DFT results

Compound, Theory, Result
TiO2(110) (P4_2/mnm)/β-NaN3(01-12) junction, r2SCAN+rVV10 with HSE06 band edges, valence band offset of TiO2 with respect to NaN3 -0.522 eV; conduction band offset of TiO2 with respect to NaN3 -2.38 eV
trigonal Ge2Sb2Te5(0001) on top of orthorhombic NaAlF4(010), r2SCAN+rVV10, separation work 0.217 J/m2; minimum distance across the interface d_min 3.29 Å; interfacial dipole energy 0.263 eV
I4/mcm Nb5Ge3(211) on R-3m Th3N4(0001), r2SCAN+rVV10, minimum distance across the interface d_min 2.02 Å; interfacial dipole energy 1.29 eV
tetragonal Ti5Te4(110) on top of bcc W(110), r2SCAN+rVV10, separation work 2.32 J/m2; minimum distance across the interface d_min 2.58 Å; contact potential difference (CPD) -1.17 eV